## HgAl2S4 [I-4]
at 0 K, r²SCAN results
largest clamped Pockels coefficient r: 5.28 pm/V
largest clamped n³r over the permittivity along the field: 6.49 pm/V
clamped n³r in the best direction: 63.7 pm/V